Calculated properties

HgAl₂SnP₄ (mercury aluminum tin phosphide) in I4̄, tetragonal, temperature: 300, grain: 50, mass of: Al, mass: 69.7 | Boltzmann equation in the hybrid HSE06, with Al's mass set to 69.7 | κl,avg (grain size 50 nm, T = 300 K, BTE/HSE06, mass of one species changed) 3.72 W/m·K
SrCeCu₂O₄ (strontium cerium copper oxide) in C2/m, monoclinic, temperature: 300, grain: 50, mass of: Sr, mass: 140.0 | Boltzmann equation in the hybrid HSE06, with Sr's mass set to 140 | κl,avg (grain size 50 nm, T = 300 K, BTE/HSE06, mass of one species changed) 3.96 W/m·K